## Pb2K2AsSb in P3m1, bismuth dopant on an antimony site (Bi_{Sb}), substitution level 1/4
DFT-PBEsol results
theoretical largest gap near E_F: 0.322 eV
theoretical HOMO-LUMO gap: 0.322 eV

## ordered PdSe0.25S1.75 in P3m1
HSE03 results
DOS near E_F (about ±0.4 eV): 0.247 states/eV per atom

## Cu3La3Sb4 in I-43d, barium dopant on a lanthanum site (Ba_{La}), substitution level 1/12
DFT-PBEsol results
theoretical largest gap near E_F: 0.211 eV
theoretical HOMO-LUMO gap: 0.000 eV

## Ba6S5Te in C2/m
hybrid DFT (HSE06) results
theoretical largest gap near E_F: 2.802 eV
theoretical HOMO-LUMO gap: 2.802 eV

## Al4CuAg2 in Imm2
DFT (LDA) results
DOS near E_F (about ±0.2 eV): 0.347 states/eV per atom

## Cs2LiAgBr3Cl in P4mm
N12 results
remark: doubtful: it includes the strain energy of another functional's geometry
enthalpy of mixing ΔH_mix from the P4mm end members Cs2LiAgBr4 and Cs2LiAgCl4: -2.541 meV/atom

## Mo2Nb3 in I4/mmm, neutral vacancy on the molybdenum sublattice (V_{Mo}), supercell of 25 atoms
hybrid DFT (HSE06) results
DOS near E_F (about ±0.4 eV): 0.723 states/eV per atom

## Ga4N3P in R3m, neutral P vacancy, 32-atom cell, from the pure elements
hybrid DFT (HSE06) results
remark: doubtful: it includes the strain energy of another functional's geometry
ΔE_f: 0.75 eV

## VZr6Sb2 in P-62m
DFT (LDA) results
DOS near E_F (about ±0.4 eV): 0.869 states/eV per atom

## Al5ScN6 in P3m1, neutral vacancy on the aluminum sublattice (V_{Al}) (site 4 of 5), supercell of 48 atoms
DFT-PBEsol results
total spin moment per cell: 1 μB
highest spin magnetic moment among all atomic sites: 0.487 μB

## BiZnMgSbN4 in Pc
B3LYP results
remark: doubtful: it includes the strain energy of another functional's geometry
enthalpy of mixing ΔH_mix from the Pmn21 end members Mg2BiSbN4 and Zn2BiSbN4: -0.347 meV/atom

## Bi2SrO6 in P-31m, cobalt dopant on a bismuth site (Co_{Bi}), substitution level 1/6
DD-r2SCANH results
theoretical largest gap near E_F: 3.410 eV
theoretical HOMO-LUMO gap: 3.410 eV
total spin moment per cell: 2 μB
highest spin magnetic moment among all atomic sites: 1.969 μB
lab value: undoped Bi2SrO6 (P-31m): optical gap = 2.0 eV (diffuse reflectance)

## CuBC4N4 in P-43m
HSE12s results
theoretical largest gap near E_F: 5.119 eV
theoretical HOMO-LUMO gap: 5.119 eV

## Ta4V2C3 in P3m1, Mn substituting for Ta (site 3 of 4), 1 in 16
HISS results
DOS near E_F (about ±0.4 eV): 0.254 states/eV per atom
spin polarization near the Fermi level: 13.03 %
highest spin magnetic moment among all atomic sites: 3.638 μB

## chalcopyrite ZnSnN2 in I-42d, (110) surface, 6.7 Å film
hybrid DFT (HSE06) results
theoretical minimum vertical band gap: 1.614 eV

## SrZr2Pt2 in I4/mmm, neutral Pt interstitial, 25-atom cell, from the pure elements
hybrid DFT (HSE06) results
remark: doubtful: it includes the strain energy of another functional's geometry
ΔE_f: -0.80 eV

## Sc4SiAsS2 in P2/m, zinc dopant on a silicon site (Zn_{Si}), substitution level 1/4
DFT (LDA) results
remark: doubtful: it includes the strain energy of another functional's geometry
substitution energy E_sub: 1.18 eV

## CdMgRb2F6 in P4/mmm, bromine dopant on a fluorine site (Br_{F}) (next to 2 Cd), substitution level 1/18
hybrid DFT (HSE06) results
lattice parameter a: 5.995 Å
c-axis lattice parameter: 4.650 Å
mean dopant-site bond length (CN = 2): 2.593 Å
ΔV/V (per-atom volumes): 7.744 %

## Ca4In2O in I41/amd, Mg substituting for Ca (13-fold site), 1 in 16
optB88-vdW results
DOS near E_F (about ±0.4 eV): 0.313 states/eV per atom

## AuRhFe2 in I4/mmm
PET-OMat-S (machine-learned potential) results
remark: without LO-TO splitting
highest optical phonon frequency at Γ: 222 1/cm

## ordered Mg0.5Zn0.5O in P-4m2, (100)-oriented surface, 11.3-Å-thick slab
r2SCAN+D3(BJ)-ATM results
ionisation energy: 5.75 eV

## Nb3Ta4 in R-3m, (0001)-oriented surface, 19.8-Å-thick slab
hybrid DFT (HSE06) results
DOS near E_F (about ±0.2 eV): 1.006 states/eV per atom

## GaAlAs2 in Imm2, (100) surface, 3.7 Å film
DFT (r2SCAN) results
remark: doubtful
DOS near E_F (about ±0.2 eV): 0.347 states/eV per atom

## AsSe2 in C2/m, two-dimensional crystal, 5-layer stack
DFT (LDA) results
ionisation energy: 5.03 eV